At the r²SCAN level, a regular As-As bond with added 2 H near the interface of Al2O3 on As-terminated In0.5Ga0.5As(001) (1.2 Å beneath the top (001) surface of In0.5Ga0.5As, As-terminated, in contact with Al2O3, interface 1) (remark: one site in one model; shallow levels aren't counted; includes a wider rearrangement of the stack) shows a thermodynamically stable charge state for EF at the In0.5Ga0.5As valence band maximum of 2 e and a q (EF at In0.5Ga0.5As CBM) of 0.00 e.